Simulation summary

r2SCAN with HSE06 band edges predicts that a substitutional molybdenum impurity at the lithium site (Mo(Li)) in LiNbO3-type LiTaO₃ (in the growth environment that most promotes this defect) (remark: further charges may be stable) has an E_f(q = +5, EF = E_VBM) of -14.71 eV, an E_f(q = +4, EF = E_VBM) of -12.16 eV, an E_f(q = +3, EF = E_VBM) of -9.36 eV, an E_f(q = +2, EF = E_VBM) of -6.23 eV, an E_f(q = +1, EF = E_VBM) of -2.03 eV and an E_f(q = 0, EF = E_VBM) of 2.44 eV.